Task: estimate the rVV10 result for Sn2Te3 (#166) (+3% biaxial strain in the (0001) plane).
Answer: average DOS within approximately ±0.2 eV of the Fermi level 0.569 states/eV per atom and mean biaxial stress (tension positive) 0.666 GPa